Computed values

| formula | symmetry | case | theory | remark | surface energy per unit area [J/m2] |
|---|---|---|---|---|---|
| BaSc₂O₂ (105) | I4/mmm, No. 139 | - | r2SCAN+rVV10 | perhaps lowered by a distortion | 0.79 |
| MgHgGe2P4 | I-4 | (121) surface | r2SCAN | - | 0.75 |
| Hf₂InN (10-12) | P6₃/mmc, No. 194 | - | r2SCAN | - | 1.69 |
| ScAu (111) | Pm-3m, No. 221 | - | r2SCAN+rVV10 | - | 1.56 |
| CdPo (211) | F-43m, No. 216 | - | r2SCAN | - | 0.30 |
| In₂Si₂O₇ (011) | P2₁/c, No. 14 | - | r2SCAN | - | 1.20 |
| TiCuSiAs | P4/nmm | (113) surface | PBEsol | - | 1.47 |
| LaAg₂Sb₂ (150) | Cmcm, No. 63 | - | r2SCAN+rVV10 | - | 0.93 |
| Ba₅Bi₃ (10-12) | P6₃/mcm, No. 193 | - | r2SCAN+rVV10 | - | 0.56 |
| L12 Ni₃Si (111) | - | nonmagnetic calculation | r2SCAN | - | 2.17 |
| Sr₂Ag₃Al (001) | Cm, No. 8 | - | r2SCAN | - | 0.55 |
| Pd₅InAl₂ (101) | I4/mmm, No. 139 | - | r2SCAN | - | 1.53 |
| V8N | P42/mnm | (101) surface | r2SCAN | - | 3.03 |
| Bi₆O₈S (0001) | R-3, No. 148 | - | r2SCAN | may be polar | 0.56 |
| CuAu-ordered CuGaTe₂ (100) | - | - | r2SCAN | - | 0.45 |
| AgSn₂Se₃ (103) | Immm, No. 71 | - | r2SCAN+rVV10 | - | 0.43 |